First-principles data

compound  space group  system  theory  result  measured
Al1 Ga1 Ge1 N4 Zn1  P2₁  -  DFT-r2SCAN  density 5.41 g/cm³; energy above competing phases 32 meV/atom; cohesive energy 4.57 eV/atom  -
C1 Si1 Th3  Cmcm  -  DFT-PBEsol  density 10.60 g/cm³; energy above competing phases 46 meV/atom; states at Fermi level 0.77 per eV per atom  -
Al2SnO4  Cm  -  DFT-r2SCAN  density 4.12 g/cm³; cohesive energy 5.70 eV/atom  -
Re1 Ta1  Pm3̄m  -  DFT-r2SCAN  density 18.84 g/cm³; energy above competing phases -107 meV/atom; cohesive energy 8.26 eV/atom; states at Fermi level 0.21 per eV per atom  -
Ba(O2)2  R-3m  -  r2SCAN+rVV10  density 4.71 g/cm³; cohesive energy 4.03 eV/atom; states at Fermi level 0.201 per eV per atom  -
Cs1 Sc1 Se2  P6₃/mmc  -  r2SCAN+rVV10  density 4.85 g/cm³; energy above competing phases -30 meV/atom; cohesive energy 4.46 eV/atom  -
InTaN2  Pna21  -  DFT-r2SCAN  density 6.35 g/cm³; energy above competing phases 234 meV/atom; cohesive energy 5.59 eV/atom  -
Ga6SnO10F2  Cm  -  rev-vdW-DF2  density 5.62 g/cm³; energy above competing phases 19 meV/atom  -
Cd1 La2 Te4  Fd3̄m  -  r2SCAN+rVV10  density 5.47 g/cm³; energy above competing phases 111 meV/atom; cohesive energy 4.19 eV/atom  -
As1 O6 Pt1 Y1  P3̄1c  -  DFT-r2SCAN  density 7.08 g/cm³; energy above competing phases 51 meV/atom; cohesive energy 5.21 eV/atom  -
Bi13 O24 Y3  R3  -  DFT-r2SCAN  density 8.08 g/cm³; energy above competing phases 17 meV/atom; cohesive energy 4.52 eV/atom  -
As2 Cs1 Ir3 Ru1 Si2 Sr1  Pmm2  -  DFT-r2SCAN  density 8.65 g/cm³; energy above competing phases 41 meV/atom; cohesive energy 5.25 eV/atom; states at Fermi level 0.40 per eV per atom  -
MnO2  Fd-3m  -  r2SCAN+U  density 4.40 g/cm³; energy above competing phases 67 meV/atom  MnO2 (pyrolusite, P42/mnm): density 5 g/cm³
Ta29AsN50  Amm2  -  DFT-r2SCAN  density 9.80 g/cm³; energy above competing phases 36 meV/atom; cohesive energy 7.11 eV/atom  -
As8 Cs7 In1 S16  P1  -  r2SCAN+rVV10  density 3.74 g/cm³; energy above competing phases 48 meV/atom; cohesive energy 3.30 eV/atom  -
S4 Te2 Ti3  R3̄m  -  r2SCAN+rVV10  density 4.46 g/cm³; energy above competing phases 78 meV/atom; cohesive energy 4.81 eV/atom; states at Fermi level 0.30 per eV per atom  -
Mg2 O8 Pt3  P4₃32  -  DFT-r2SCAN  density 8.12 g/cm³; energy above competing phases 111 meV/atom; cohesive energy 4.58 eV/atom  -
Co8 O32 Po1 S7  Cmm2  -  r2SCAN+U  density 4.25 g/cm³  -
C3 N1 Ti4  C2/m  -  DFT-r2SCAN  density 5.03 g/cm³; energy above competing phases 0 meV/atom; cohesive energy 7.05 eV/atom; states at Fermi level 0.20 per eV per atom  -
Ag1 Al7 Er8 O24  P1̄  spin-unpolarized  r2SCAN0  density 8.25 g/cm³  -
Al4 Cd2 Cr6 Te15  P31m  -  r2SCAN+rVV10  density 5.44 g/cm³; energy above competing phases 29 meV/atom; cohesive energy 3.35 eV/atom; states at Fermi level 0.26 per eV per atom  -
BaSc2HfInCO  P4/nmm  -  DFT-r2SCAN  density 6.31 g/cm³; energy above competing phases 125 meV/atom; cohesive energy 5.54 eV/atom; states at Fermi level 0.39 per eV per atom  -
C4 K1 Se8 Ta8  P3̄m1  -  DFT-r2SCAN  density 8.22 g/cm³; energy above competing phases -11 meV/atom; cohesive energy 6.44 eV/atom; states at Fermi level 0.27 per eV per atom  -
Se2 Ta3  I4/mmm  -  r2SCAN+D4  density 11.84 g/cm³; states at Fermi level 0.347 per eV per atom  -
GeWO4  Pnna  -  DFT-r2SCAN  density 6.75 g/cm³; energy above competing phases 77 meV/atom; cohesive energy 5.80 eV/atom  -
Bi1 Ge1 Ni3  P6̄m2  -  r2SCAN+rVV10  density 10.47 g/cm³; cohesive energy 4.36 eV/atom; states at Fermi level 0.46 per eV per atom  -
Mo1 Se32 Sn31  Cm  -  r2SCAN+rVV10  density 6.09 g/cm³; energy above competing phases 42 meV/atom; cohesive energy 3.57 eV/atom; states at Fermi level 0.00 per eV per atom  -
ScNbFeAl3  R3m  -  DFT-r2SCAN  density 4.71 g/cm³; energy above competing phases 57 meV/atom; cohesive energy 4.69 eV/atom; states at Fermi level 0.54 per eV per atom  -
F15 Li1 Ta2 Zn2  P2/c  -  DFT-r2SCAN  density 4.88 g/cm³; energy above competing phases 33 meV/atom; cohesive energy 4.87 eV/atom  -
ScAlF6  Fm-3m  -  DFT-r2SCAN  density 2.78 g/cm³; energy above competing phases -2 meV/atom; cohesive energy 5.68 eV/atom  -
Al7 Sb3 Te7  R3  -  r2SCAN+rVV10  density 4.32 g/cm³; cohesive energy 3.43 eV/atom  -
C2 Pt2 Ti3  R3̄m  -  DFT-r2SCAN  density 10.48 g/cm³; energy above competing phases 92 meV/atom; cohesive energy 6.69 eV/atom; states at Fermi level 0.38 per eV per atom  -